First-principles data

We ran r2SCAN on InTaS<sub>2</sub> (P-6m2) and found that its enthalpy of formation is -1.0 eV per atom.
When CaCd4As3 (R-3m) is calculated with r2SCAN, the enthalpy of formation is -0.4 eV per atom.
We ran r2SCAN+rVV10 on Ba2NCl (R-3m) and found that its enthalpy of formation is -1.7 eV per atom.
When Lu<sub>2</sub>S (P-3m1) is calculated with PBEsol, the enthalpy of formation is -1.3 eV per atom.
When Li<sub>5</sub>OBr<sub>3</sub> (Immm) is calculated with PBE0, the enthalpy of formation is -1.7 eV per atom.
We ran r2SCAN on RbAgSe (Cmcm) and found that its enthalpy of formation is -0.8 eV per atom.
When Rb<sub>3</sub>(CN)<sub>2</sub>Br (P-3m1) is calculated with r2SCAN, the enthalpy of formation is -0.8 eV per atom.
When SrGaSn (P6<sub>3</sub>/mmc) is calculated with r2SCAN+rVV10, the enthalpy of formation is -0.7 eV per atom.